First-principles data

Within scalar-relativistic r²SCAN, the He–Ta pair (neutral atoms, isolated) (lowest electronic state found, positive if the Ta end is positive) is found to have a net electric dipole at a pair distance of 0.8 Å of 1.50 D, a net electric dipole at a pair distance of 0.9 Å of 1.28 D, a net electric dipole at a pair distance of 1 Å of 0.92 D, a net electric dipole at a pair distance of 1.1 Å of 0.52 D, a net electric dipole at a pair distance of 1.2 Å of 0.13 D and a net electric dipole at a pair distance of 1.3 Å of -0.24 D.

Within scalar-relativistic r²SCAN, the In–Te pair (neutral atoms, isolated) (lowest electronic state found, positive if the Te end is positive) is found to have a net electric dipole at a pair distance of 0.8 Å of -0.27 D, a net electric dipole at a pair distance of 0.9 Å of 0.22 D, a net electric dipole at a pair distance of 1 Å of 0.61 D, a net electric dipole at a pair distance of 1.1 Å of 0.82 D, a net electric dipole at a pair distance of 1.2 Å of 0.68 D and a net electric dipole at a pair distance of 1.3 Å of 0.42 D.

Within ωB97M-V without VV10//ωB97X-D3(BJ), gaseous SnCl2(OH)2 (name: dichlorodihydroxotin) is found to have a net dipole moment of 0.46 D.

gaseous NbO(NH2)3 was studied in PBE0-D3(BJ), where its permanent electric dipole moment equals 3.43 D, its E(HOMO) equals -6.84 eV, its calculated HOMO–LUMO gap equals 6.29 eV, its zero point energy equals 203.7 kJ/mol, its molar entropy under standard conditions of pressure, 298 K equals 370 J/(mol K) and its harmonic wavenumber of the most intense infrared absorption equals 430 1/cm.

gaseous IrMe3 (name: trimethyliridium) was studied in ωB97M-V without VV10//ωB97X-D3(BJ), where its net dipole moment equals 0.20 D.

gaseous iPrNH2 (name: isopropylamine) was studied in ωB97M-V without VV10//ωB97X-D3(BJ), where its net dipole moment equals 1.28 D and its mean static electronic polarizability ⟨α⟩ equals 7.56 Å^3.

gaseous SiCl2(OSiH3)(CH2CH2CH3) was studied in ωB97X-D3(BJ), where its net dipole moment equals 1.61 D.

gaseous Al(C7H19Si2)2(C5H11Si) (C7H19Si2 has SMILES C[Si](C)(C)[CH-][Si](C)(C)C, C5H11Si has SMILES [CH-]=C[Si](C)(C)C) (from the crystal with space group P-1, 2 formula units per primitive cell) was studied in rev-vdW-DF2, where its permanent electric dipole moment (μ) equals 0.07 D and its mean r(Al–C) equals 1.963 angstrom.

Within PBE0-D3(BJ), gaseous [TiEt4]2 is found to have a permanent electric dipole moment of 0.07 D, an E(HOMO) of -6.84 eV, a calculated HOMO–LUMO gap of 5.66 eV, a zero point energy of 1329.8 kJ/mol, a molar entropy under standard conditions of pressure, 298 K of 901 J/(mol K) and a harmonic wavenumber of the most intense infrared absorption of 547 1/cm.

the Ni–Lu pair (neutral atoms, isolated) (lowest electronic state found, positive if the Lu end is positive) was studied in scalar-relativistic r²SCAN, where its net electric dipole at a pair distance of 1.3 Å equals 3.01 D, its net electric dipole at a pair distance of 1.4 Å equals 1.08 D, its net electric dipole at a pair distance of 1.5 Å equals 1.19 D, its net electric dipole at a pair distance of 1.6 Å equals 1.34 D, its net electric dipole at a pair distance of 1.8 Å equals 1.69 D and its net electric dipole at a pair distance of 2 Å equals 2.03 D.

Within ωB97M-V without VV10//ωB97X-D3(BJ), gaseous WI6 (name: tungsten hexaiodide) is found to have a net dipole moment of 0.03 D.

the F–Ru pair (neutral atoms, isolated) (lowest electronic state found, positive if the Ru end is positive) was studied in scalar-relativistic r²SCAN, where its net electric dipole at a pair distance of 1.1 Å equals -3.07 D, its net electric dipole at a pair distance of 1.2 Å equals -2.21 D, its net electric dipole at a pair distance of 1.3 Å equals -1.26 D, its net electric dipole at a pair distance of 1.4 Å equals -0.28 D, its net electric dipole at a pair distance of 1.5 Å equals 0.68 D and its net electric dipole at a pair distance of 1.6 Å equals 1.98 D.